Computed values

Task: estimate the r2SCAN result for D019 Co₃Ti.
Answer: mean Co spin magnetic moment including the spin polarization it induces 1.06 Bohr magnetons

Task: estimate the r2SCAN+rVV10 result for TiMnRb₂S₄ (Fddd).
Answer: mean Mn spin magnetic moment including the spin polarization it induces 5 Bohr magnetons

Task: estimate the r2SCAN result for Re₃FeLa₅O₁₆ (P1̄).
Answer: mean Fe spin magnetic moment including the spin polarization it induces 4.04 Bohr magnetons